Computed values

At the r²SCAN+rVV10 level, adsorbed Re cluster of size n = 2 on Ta(110) (most stable flat-lying geometry) shows a shortest intracluster Re–Re distance of 2.55 angstrom, a min. distance to a surface tantalum atom of 2.41 angstrom, a Bader net charge on the supported cluster (positive = electron-deficient) of -1.58 e, a net Hirshfeld spin moment of the cluster of 0.0 μ_B and an adhesion energy from a single-point free-cluster reference at the supported geometry (positive if bound) of 12.02 eV.